DFT results

formula	case	method	remark	nuclear quadrupole coupling constant C_Q of ⁷¹Ga [MHz]
amorphous InGaZnO4 of low density (5.24 g/cm³)	Ga atom (bonded to 4 O at 1.79 to 1.90 Å) (the higher in coupling of 2 such), defect-free, quenched sample 3	HSE06 on r2SCAN geometries	such values missed their lab check; a learned potential made the glass	15.7